DFT results

When Zn7S5SeTe [R3m] is calculated with hybrid DFT (HSE06), the formation energy per atom is -0.85 eV atom⁻¹. When Ba3ZnAs2O [P4/mmm] (at 1 GPa) is calculated with DFT-PBEsol, the E_onset (α = 10 μm⁻¹) is 1.613 eV, the reflectance R at λ = 589 nm is 26.74 %, the index of refraction at 589 nm is 2.969, the Im(ñ) at 589 nm is 0.677, the index of refraction at 193 nm is 1.342 and the Im(ñ) at 193 nm is 1.665. When Pd2AuTl [P42/mmc, #131] is calculated with PET-OMat-S (machine-learned potential), the atomic volume is 17.9 Å^3/atom. When Mg2Ni3Si Laves phase (-3% strain applied along the [0001] axis) is calculated with vdW-DF-C09, the electronic density of states near the Fermi level (within about 0.2 eV) is 0.352 states/eV per atom.